Simulation summary

With HSE06, we obtain for CsTmZnSe3 in Cmcm (remark: 4f levels left out) a calculated direct band gap of 3.16 eV.
With HSE06, we obtain for triclinic indium tantalum bromide In2TaBr8 in #2 a calculated direct band gap of 1.20 eV.
With HSE06, we obtain for MnAlPaO5 in C2/c a calculated direct band gap of 3.42 eV and a calculated band gap with SOC of 3.14 eV.
Calculations on Np2OF8 in Immm with HSE06 yield a calculated direct band gap of 3.57 eV.